compound & system & theory & remark & Bader atomic charge of the O atom taking part in the reaction, at the transition state [e] & Bader atomic charge of the Mo atom taking part in the reaction, at the transition state [e] & Bader atomic charge of the C atom taking part in the reaction, at the transition state [e] \\
\hline
amorphous SiO2 with 4.1 OH/nm² & reaction Mo(CO)6 → Mo(CO)5* + CO at a full inhibitor layer of 1,3-dimethylimidazol-2-ylidene (bound by IMe + H* → C5H9N2*; 0.7 per nm²), 1.45 nm² cell & r2SCAN+rVV10 & an unconfirmed saddle; one patch of a glass that a learned potential made; the slab has a lower form & -1.56 & 1.50 & 1.11 \\